Q: What does PET-OMat-S (machine-learned potential) give for Ta3Cr2 (I4/mmm) (+2.4% biaxial strain in the (001) plane)?
A: The energy relative to the unstrained cell is 18.33 meV/atom and the mean in-plane stress, positive in tension is 7.591 GPa.

Q: What does SG4 give for AuSi2 (Pbca) (+3% shear strain between [100] and [001])?
A: The energy relative to the unstrained cell is 2.380 meV/atom and the shear stress is 1.501 GPa.

Q: What does SevenNet-0 (machine-learned potential) give for hexagonal SrAg4Zn (#187) ((0001) plane strained biaxially by +3%)?
A: The energy relative to the unstrained cell is 8.307 meV/atom and the mean in-plane stress, positive in tension is 1.938 GPa.

Task: estimate the PET-MAD-S 1.6 (machine-learned potential) result for orthorhombic Zr3NiO (#63) (uniaxial strain ∥ [100]: +1%).
Answer: energy relative to the unstrained cell 0.861 meV/atom and uniaxial stress, positive in tension 1.723 GPa

Q: What does PET-OMat-S (machine-learned potential) give for monoclinic Fe10CoPd (#12) (uniaxial strain ∥ [010]: +1%)?
A: The energy relative to the unstrained cell is 0.419 meV/atom and the uniaxial stress, positive in tension is 1.144 GPa.

Task: estimate the rev-vdW-DF2 result for orthorhombic InB3N2P2 (#25) ((010) plane strained biaxially by -1.5%).
Answer: energy relative to the unstrained cell 11.90 meV/atom and mean in-plane stress, positive in tension -9.189 GPa

Task: estimate the r²SCAN result for A-lanthanum oxide ([1-100]–[0001] shear strain: +4.5%).
Answer: energy relative to the unstrained cell 6.783 meV/atom and shear stress 2.950 GPa

Task: estimate the CHGNet 0.3.0 (machine-learned potential) result for rhombohedral ScCr2AlO6 (#146) (uniaxial strain ∥ [0001]: +1.6%).
Answer: energy relative to the unstrained cell 1.241 meV/atom and uniaxial stress, positive in tension 2.513 GPa

Q: What does CHGNet 0.3.0 (machine-learned potential) give for Mn2MoN (R3m) (+1% biaxial strain in the (11-20) plane)?
A: The energy relative to the unstrained cell is 1.392 meV/atom and the mean in-plane stress, positive in tension is 1.897 GPa.

Task: estimate the Stillinger-Weber (force field) result for monoclinic HgZn4S2Te3 (#8) ((001) plane strained biaxially by -2.25%).
Answer: energy relative to the unstrained cell 9.389 meV/atom and mean in-plane stress, positive in tension -2.669 GPa

Q: What does CHGNet 0.3.0 (machine-learned potential) give for tetragonal W5Ge3 (#140) ([100]–[001] shear strain: +4.5%)?
A: The energy relative to the unstrained cell is 2.932 meV/atom and the shear stress is 1.431 GPa.

Q: What does PET-OMat-S (machine-learned potential) give for orthorhombic WO3 (tungsten trioxide) (#60) (uniaxial strain ∥ [001]: +1.2%) (remark: doubtful)?
A: The energy relative to the unstrained cell is 1.862 meV/atom and the uniaxial stress, positive in tension is 3.084 GPa.

Q: What does MEAM (force field) give for L12 CoPt3 (uniaxial strain ∥ [110]: +1.5%)?
A: The energy relative to the unstrained cell is 1.936 meV/atom and the uniaxial stress, positive in tension is 2.785 GPa.

Task: estimate the MEAM (force field) result for tetragonal Co3Pd5 (#123) ((001) plane strained biaxially by -1.5%).
Answer: energy relative to the unstrained cell 6.634 meV/atom and mean in-plane stress, positive in tension -5.379 GPa

Task: estimate the MACE-MPA-0 (machine-learned potential) result for trigonal Cs2NaMnH6 (#164) ((0001) plane strained biaxially by -1.5%).
Answer: energy relative to the unstrained cell 1.431 meV/atom and mean in-plane stress, positive in tension -0.810 GPa

Task: estimate the PET-MAD-S 1.6+D3(BJ) (machine-learned potential) result for monoclinic gallium(III) sulfide (#9) ([001]–[010] shear strain: +2.25%).
Answer: energy relative to the unstrained cell 0.919 meV/atom and shear stress 0.610 GPa